First-principles data

At the DFT (r2SCAN) level, Mn substituting for Ni at the coincidence interface of Si-terminated NiSi2(111) with O-terminated α-quartz SiO2(0001) (substitution at the most compressed Ni site, coverage one solute per 0.88 nm², 7 and 4 surface cells matched, relative rotation 19.1°, SiO₂ strained 2.4% and 2.4%) (remark: not checked against measurements; an idealized interface, with no sites tried inside the SiO2; the partner has distorted) shows a ΔE_seg from a substitutional site in bulk NiSi₂ (negative = attractive) of 1.23 eV. According to DFT (r2SCAN), Ti substituting for Si at the Σ5 (210)[001] symmetric tilt grain boundary in fluorite NiSi₂ (solute on the Si site 0.8 Å away from the interface plane, boundary area of 1.30 nm² per solute atom) (remark: not checked against measurements; the solute relaxes over 1 Å off that site) has a ΔE_seg from a substitutional site in bulk NiSi₂ (negative = attractive) of -0.51 eV. At the DFT (r2SCAN) level, P on a Si site at the Si-terminated NiSi₂(111)/N-terminated TiN(111) coincidence interface (substitution at the most compressed Si site, coverage one solute per 0.88 nm², 7 and 12 surface cells matched, relative rotation 10.9°, TiN strained -2.8% and -2.8%) (remark: not checked against measurements; an idealized interface, with no sites tried inside the TiN) shows a ΔE_seg from a substitutional site in bulk NiSi₂ (negative = attractive) of 0.83 eV.